Simulation summary

Within r²SCAN+rVV10, the rubidium lanthanum uranium telluride Rb₄LaU₃Te₈ (space group R3̄m, no. 166) is found to have a NN U–Te separation of 3.19 angstrom, a NN La–Te separation of 3.23 angstrom and a NN Rb–Te separation of 3.61 angstrom.

C₁₀H₂₂Br₂N₂ (space group C2/c, no. 15) was studied in r²SCAN+rVV10, where its electric field gradient (EFG) Vzz at nitrogen nuclei equals -2.18 ×10²¹ V/m², its ηQ(N) equals 0.99, its modulus of the nitrogen nuclear quadrupole coupling e²Qq/h equals 1.08 MHz, its N NQR frequency ν_NQR (highest line) equals 1.07 MHz, its electric field gradient (EFG) Vzz at bromine nuclei equals 9.61 ×10²¹ V/m² and its ηQ(Br) equals 0.20.

Within DFT (r2SCAN), CaLa3Zn2 (space group Pmc21) is found to have a real part of the dielectric function at 633 nm of -8.7 and an imaginary part of the dielectric function at 633 nm of 22.

Within DFT (r2SCAN), Li₂Tl intermetallic (space group Cmcm, no. 63) is found to have a reflectance at 450 nm of 48 %, a reflectance at 550 nm of 51 %, a reflectance at 633 nm of 60 % and a reflectance at 650 nm of 62 %.

Within DFT (r2SCAN), Pd₅SbTe (space group P4/mmm, no. 123) is found to have a N(EF) including spin-orbit coupling of 0.57 per eV per atom.

PdZrSe2 (space group P21/c) was studied in r²SCAN+rVV10, where its electric field gradient (EFG) Vzz at zirconium nuclei equals -8.40 ×10²¹ V/m², its ηQ(Zr) equals 0.98, its modulus of the zirconium nuclear quadrupole coupling e²Qq/h equals 35.8 MHz and its Zr NQR frequency ν_NQR (highest line) equals 9.48 MHz.

ZrPd12In3 (space group P4/mmm) was studied in DFT (r2SCAN), where its imaginary part of the interband dielectric function at 0.5 eV equals 66, its imaginary part of the interband dielectric function at 0.75 eV equals 41, its imaginary part of the interband dielectric function at 1 eV equals 26, its imaginary part of the interband dielectric function at 1.25 eV equals 22, its imaginary part of the interband dielectric function at 1.5 eV equals 29 and its imaginary part of the interband dielectric function at 2 eV equals 36.

Within DFT (r2SCAN), TiPt₂Zn intermetallic (space group Pmmn, no. 59) is found to have a reflectance at 450 nm of 51 %, a reflectance at 550 nm of 53 %, a reflectance at 633 nm of 56 % and a reflectance at 650 nm of 56 %.

CaLaRhCu intermetallic (space group Amm2, no. 38) was studied in DFT (r2SCAN), where its imaginary part of the interband dielectric function at 3 eV equals 13 and its imaginary part of the interband dielectric function at 5 eV equals 4.9.

Within r²SCAN+rVV10 shifted to the HSE06 gap, C₇H₈Br₂ (space group P1̄, no. 2) is found to have a calculated offset of the absorption onset above the band gap of 0.12 eV, a lowest photon energy with direct absorption coefficient α_dir ≥ 10 μm⁻¹ of 2.91 eV, a coefficient of direct absorption for 589 nm light of 0.00 per μm and a maximum theoretical PV efficiency for a 0.5-micrometer-thick absorber (direct absorption only) of 6.5 %.

Within r²SCAN+U, CaFe₂Sb₂(PO₄)₆ (space group R3̄, no. 148) is found to have an elastic modulus c11 of 127 GPa, an elastic modulus c12 of 14.8 GPa, an elastic modulus c13 of 60.5 GPa, an elastic modulus c33 of 166 GPa, an elastic modulus c44 of 63.0 GPa and an elastic modulus c14 of -7.7 GPa.

Within r²SCAN+U+rVV10, NaMn5Cl12 (space group C2/m) is found to have a saturation magnetization of 0.68 T.